{"compound": "single adsorbed Ru atom on Ru(0001) surface-alloyed with Cr to 25% of the top layer", "method": "DFT (PBEsol)", "remark": "functionals disagree on its spin; the added element's arrangement is assumed", "dTS(ad–Ru), shortest, lowest-barrier hop [Å]": 2.30, "vertical distance above the clean surface's outermost atom at the saddle of the minimum-barrier hop [Å]": 1.74, "q_Bader at the saddle point of the easiest hop [e]": -0.17, "adatom spin moment magnitude (Hirshfeld) at the lowest-barrier hopping saddle point [μ_B]": 0.10}